First-principles data

1. H at the Σ9 (114)[1-10] symmetric tilt grain boundary in fcc Ir, most stable interstitial site, one solute atom per 1.25 nm²: r2SCAN meta-GGA (remark: this method missed its lab check) energy of the segregated solute minus that of the solute on an interstitial site in bulk Ir -0.80 eV